Simulation summary

| formula | symmetry | system | theory | remark | loss of lattice thermal conductivity (LTC) at room temperature [%] | added lattice thermal resistivity Δ(1/κL) at room temperature [m K/kW] |
|---|---|---|---|---|---|---|
| wurtzite GaN | P63mc | Li on Ga's site, neutral, 2 unpaired electrons, 1e20 defects/cm³, averaged over directions | r²SCAN + T-matrix and Boltzmann transport | this method missed its lab check; leaves out scattering by the defect's spin or reorientation; the change in the bonds probably reaches beyond the atoms calculated; sensitive to a small gap between the defect's levels | 63 | 6.9 |
| alpha-gallium sesquioxide | R3̄c, rhombohedral | Ga-site Mg, +1 charge state, 1 × 10²⁰ defects per cm³, excluding scattering by free carriers, isotropic average | PBEsol (partly with r²SCAN force constants) + T-matrix and Boltzmann transport | the same calculation in r2SCAN missed its lab check on dopants that give free carriers; the defect's scattering is probably a little low | 14 | 11 |
| 4H-carborundum | - | Si-site Mo, 4H polytype, quasi-cubic silicon site, q = +1, 1 unpaired spin, without phonon-carrier scattering, defect density 1e20 cm⁻³, orientation-averaged | PBEsol (partly with r²SCAN force constants) + T-matrix and Boltzmann transport | the same calculation in r2SCAN missed its lab check on dopants that give free carriers; the defect's scattering is probably a little low; leaves out scattering by the defect's spin or reorientation; rough, as its electronic state depends on the k-points; the force constants are rough; sensitive to a small gap between the defect's levels | 65 | 4.4 |
| bixbyite In2O3 | Ia-3 | Fe on In's site, S6-symmetric In site, charge +1, 4 unpaired electrons, no free-carrier scattering, 1e20 defects/cm³ | HSE06 (partly with r²SCAN force constants) + T-matrix and Boltzmann transport | the same calculation in r2SCAN missed its lab check on dopants that give free carriers; the defect's scattering is probably a little low; leaves out scattering by the defect's spin or reorientation; the change in the bonds probably reaches beyond the atoms calculated | 8.5 | 7.3 |